- CoNi<sub>2</sub>Si<sub>6</sub> (cobalt nickel silicide) (space group Immm), (100)-oriented surface, t<sub>film</sub> = 5.7 Å: r2SCAN+rVV10 (remark: doubtful) average DOS within approximately ±0.2 eV of the Fermi level 0.480 states/eV per atom
- TaNb<sub>2</sub>N<sub>3</sub> (tantalum niobium nitride) (space group Cm), (010)-oriented surface, t<sub>film</sub> = 4.4 Å: r2SCAN average DOS within approximately ±0.2 eV of the Fermi level 0.794 states/eV per atom